DFT results

* In4GaAlN6 [P3m1]: HSE06 calculated largest E_g near the Fermi energy 1.269 eV, calculated electronic gap between occupied and empty levels 1.269 eV
* rhombohedral Sb2SnTe4 [R-3m], neutral tellurium vacancy (3-fold site), supercell size: 28 atoms: HSEsol calculated largest E_g near the Fermi energy 0.255 eV, calculated electronic gap between occupied and empty levels 0.255 eV